Q: What does DFT (PBEsol) give for HfGa3 (Fmmm)?
A: The density of states within about 0.4 eV of the Fermi energy is 0.282 states/eV per atom.

Q: What does DFT (PBEsol) give for MnCo4 (I4/m) (remark: doubtful)?
A: The density of states within about 0.4 eV of the Fermi energy is 1.415 states/eV per atom, the spin polarisation of the electronic states near the Fermi level is -25.96 %, the GH is 140.0 GPa, the Hill Young's modulus EH is 341.4 GPa, the elastic tensor component C11 is 357.2 GPa and the elastic tensor component C12 is 103.7 GPa.